First-principles data

Q: What does DFT (LDA) give for HgZn2S3 in P2_1?
A: The hole effective mass m_h* harmonically averaged over directions is 0.259 m_e.

Task: estimate the AK13 result for Cu4SiGeSe6 in Cm (remark: doubtful).
Answer: hole effective mass m_h* harmonically averaged over directions 0.927 m_e